[r2SCAN on HSE06 geometries] monoclinic HfO2 (P21/c, No. 14), Zr_Hf, charge -1, spin 1/2, about C1 symmetry, nucleus: Hf with 7 O at 2.03 to 2.24 Å, 3.34 Å from the atom with the most spin (remark: hardly checked against measurements for such a metal; the orbital term is left out, and may be large; the isotropic part lacks core polarization): isotropic ¹⁷⁷Hf hyperfine coupling a = -11.5 MHz, axial ¹⁷⁷Hf hyperfine coupling b (A∥ = a + 2b) = 1.22 MHz